Simulation summary

| Formula | Case | Theory | Remark | Result |
|---|---|---|---|---|
| AlMe3 adsorbed on bare amorphous InGaZnO4 | molecularly adsorbed at 0.86 per nm² | r2SCAN+rVV10 | one small patch, and a learned potential made the glass; at best metastable, as a reacted form is lower in r2SCAN+rVV10 | surface preparation energy (distortion to the adsorption geometry) 0.59 eV; adsorbate distortion energy 1.26 eV; adsorbate-surface interaction energy E$_{int}$ at the adsorbed geometry -4.35 eV; ΔE$_c$,nl on adsorption (nonlocal dispersion term) -0.35 eV |
| α-cristobalite SiO2(101) with 4.9 single silanols per nm² | reaction O-Si(SiCl3)Cl2* + H2O + H2O → O-Si(SiCl3)Cl(OH)* + HCl + H2O (co-reactant's ligand exchange; following O-H* + Si2Cl6 → O-Si(SiCl3)Cl2* + HCl; the grafted Si is bonded to one O of the surface; SiCl3 = trichlorosilyl), 1.63 nm² cell | ωB97M-V//r2SCAN+rVV10 | not checked against measurements | co-adsorption energy of the two molecules in the initial state, with negative values meaning binding -1.10 eV; energy change on going from the separated reactants to the separated products 0.06 eV; energy of reaction from isolated reactants to isolated products, at the best site identified -0.27 eV; energy change from separated reactants to products still adsorbed on the surface -0.67 eV; combined desorption energy of both gas-phase products 0.73 eV |
| a single W adatom on Ru(0001) with Mn in a quarter of its top layer | - | r2SCAN+rVV10 | this method missed its lab check on metal adatoms; the added element's arrangement is assumed | energy change on adsorbing an isolated atom on the surface (negative if bound) -7.010 eV |